With LDA, we obtain for Hf substituting for Zr in Zr4CoAg [P4/mcc] (1 in 16) (remark: doubtful: it includes the strain energy of another functional's geometry) a substitution energy of -0.01 eV.

With PBEsol, we obtain for a Se_S center in cubic TiCu3S4 [P-43m, cubic] (1 in 16) a substitution energy of 0.25 eV.

Calculations on a Cd_Ga center (site 2 of 2) in tetragonal AgGa2Se4 [I-4, tetragonal] (1 in 10) with MACE-MPA-0 (machine-learned potential) yield a substitution energy of 1.13 eV.

Calculations on an O_N center in tetragonal CrNbCN [P4/mmm, tetragonal] (1 in 8) with r2SCAN+rVV10 yield a substitution energy of -1.90 eV.

With LDA, we obtain for a Sn_Ge center in monoclinic Mg2Ge2PAs3 [C2, monoclinic] (1 in 8) (remark: doubtful: it includes the strain energy of another functional's geometry) a substitution energy of -0.06 eV.

Calculations on Pb substituting for Na in NaVO2F2 [P21] (1 in 4) with PBEsol yield a substitution energy of 1.73 eV.

Calculations on K substituting for Sr in Sr2Pt3Ga4Sn [P-4m2] (1 in 8) with HSE06 (remark: doubtful) yield a substitution energy of 1.87 eV.

With r2SCAN, we obtain for an As_Te center (next to 4 Ag and 2 Sb) in monoclinic Ag3SbTe4 [C2/m, monoclinic] (1 in 12) a substitution energy of 0.63 eV.

With LDA, we obtain for a Cl_O center in rhombohedral ScAl2CNO [R-3m, rhombohedral] (1 in 8) (remark: doubtful: it includes the strain energy of another functional's geometry) a substitution energy of 4.97 eV.

Calculations on Sn substituting for P (site 2 of 4) in SrP3 [C2/m] (1 in 24) with r2SCAN (remark: doubtful) yield a substitution energy of 0.86 eV.

Calculations on an As_P center (site 2 of 3) in orthorhombic La2Pd3AuP4 [C222, orthorhombic] (1 in 12) with r2SCAN yield a substitution energy of 0.22 eV.

With r2SCAN, we obtain for an Y_La center in trigonal La6RhCo2 [P-31m, trigonal] (1 in 18) a substitution energy of 0.07 eV.

Calculations on a bismuth dopant on an aluminum site in AlSb (aluminum antimonide) (1 of 27 replaced) with PET-OMat-S (machine-learned potential) yield a substitution energy of 1.35 eV.

Calculations on a Sn_In center (next to 4 N) in trigonal In3AlN3P [P3m1, trigonal] (1 in 12) with PET-OMat-S (machine-learned potential) yield a substitution energy of 0.68 eV.

With BEEF-vdW, we obtain for a Hf_Ti center in tetragonal Ti2IrRhCo2Al2 [P-4m2, tetragonal] (1 in 8) (remark: doubtful: it includes the strain energy of another functional's geometry) a substitution energy of 0.13 eV.

Calculations on Al substituting for Sn (site 1 of 3) in Ba2CuZn3Sn4 [C222] (1 in 12) with r2SCAN+SOC (remark: doubtful) yield a substitution energy of 0.32 eV.